First-principles data

According to DFT (PBEsol), Cr₂InCuSe₆ in R3 has a ΔEf of -0.35 eV per atom.
According to DFT (LDA), ordered Ba₀.₅Ca₀.₅HfO₃ in P4/mmm (remark: doubtful: it includes the strain energy of another functional's geometry) has a ΔEf of -3.62 eV per atom.